r2SCAN+rVV10 gives the reaction Si-Si + CH3OH → Si-OCH3 + H-Si of one molecule with one Si-Si bond in hydrogenated amorphous SiC with 42 atomic percent hydrogen (simulated as Si<sub>40</sub>C<sub>44</sub>H<sub>60</sub>) (at one 2.4 Å bond picked for a low transition state and for a low product, with the attacked Si bonded to 3 C and 1 Si, and the leaving Si to 3 C and 1 Si at angles of 96°, 101° and 118° to the bond, in the product) (remark: the glass is a bond-switching model) an attacked silicon to leaving silicon distance of 3.59 Å, a Si(attacked)–O(molecule) distance of 1.68 Å, a r(O_mol···H_transferred) of 4.09 Å and a d(Si_leaving–H_transferred) of 1.50 Å. r2SCAN+rVV10 predicts that the reaction Si-Si + H2S → Si-SH + H-Si of one molecule with one Si-Si bond in a-Si:H (10% H, H<sub>12</sub>Si<sub>108</sub> cell) (at one 2.45 Å bond picked for a low product, with the attacked Si bonded to 1 H and 3 Si, and the leaving Si to 4 Si at angles of 109°, 119° and 122° to the bond, with the molecule beside it, before it reacts) (remark: a learned potential made the glass) has an attacked silicon to leaving silicon distance of 2.45 Å, a Si(attacked)–S(molecule) distance of 3.98 Å, a r(S_mol···H_transferred) of 1.35 Å and a d(Si_leaving–H_transferred) of 4.81 Å. r2SCAN+rVV10 gives the reaction Si-Si + H2 → Si-H + H-Si of one molecule with one Si-Si bond in Si<sub>44</sub>O<sub>66</sub> model of amorphous SiOₓ with x = 1.5 (at one 2.41 Å bond picked as typical, with the attacked Si bonded to 4 Si, and the leaving Si to 2 O and 2 Si at angles of 102°, 110° and 118° to the bond, with the molecule beside it, before it reacts) (remark: the glass is a bond-switching model) an attacked silicon to leaving silicon distance of 2.40 Å, a distance between the attacked Si and the attacking H of the molecule of 4.23 Å, a distance of the transferred hydrogen from the incoming molecule's attacking hydrogen of 0.75 Å and a d(Si_leaving–H_transferred) of 4.79 Å.